{"formula": "cubic Ca2Sn", "sg": "Fm-3m", "xc": "r²SCAN", "calculated density [g/cm^3]": 3.08, "decomposition energy ΔEd (compound minus competing phases) [meV per atom]": 12, "cohesive energy Ec [eV per atom]": 3.23, "experiment": "Ca2Sn (Pnma): density 3.47 g/cm³ (single crystal, 273 K)"}
{"formula": "Ru2Si", "sg": "Pnma", "xc": "r²SCAN", "calculated density [g/cm^3]": 9.81, "cohesive energy Ec [eV per atom]": 6.15, "density of states at the Fermi level [per eV per atom]": 0.726, "experiment": "density 9.749 g/cm³ (X-ray)"}
{"formula": "NaAgXeO₂", "sg": "P2₁/c, monoclinic", "xc": "r²SCAN", "calculated density [g/cm^3]": 4.16, "decomposition energy ΔEd (compound minus competing phases) [meV per atom]": 42, "cohesive energy Ec [eV per atom]": 2.55}
{"formula": "LiBaCuGeSe₄", "sg": "I4̄, tetragonal", "case": "(101) surface plane", "xc": "r2SCAN+rVV10", "remark": "perhaps lowered by a distortion", "surface energy γ [J/m2]": 0.58}
{"formula": "Ag₂HfSiO₅", "sg": "P2₁2₁2₁, orthorhombic", "xc": "r²SCAN", "volume per atom [Å³ per atom]": 13.2}
{"formula": "FeSi", "sg": "C2/m", "xc": "r²SCAN", "largest local moment [Bohr magnetons]": 1.86, "magnetization [T]": 0.70, "magnitude of the spin polarisation of the Fermi-level density of states [%]": 14, "E(lowest non-FM order) − E(FM) [meV per magnetic atom]": 13, "experiment": "FeSi (phase not stated): saturation moment per atom 0.1 μB (5 K, disordered alloy, per Fe atom, magnetisation measurements)"}
{"formula": "rubidium potassium sulfide (RbKS₂)", "sg": "P6̄2m, hexagonal", "xc": "r2SCAN+rVV10", "calculated density [g/cm^3]": 2.46, "decomposition energy ΔEd (compound minus competing phases) [meV per atom]": -3, "cohesive energy Ec [eV per atom]": 3.09}
{"formula": "Al2TiO4", "sg": "Fd-3m", "xc": "r2SCAN+U", "calculated density [g/cm^3]": 3.87, "decomposition energy ΔEd (compound minus competing phases) [meV per atom]": 144}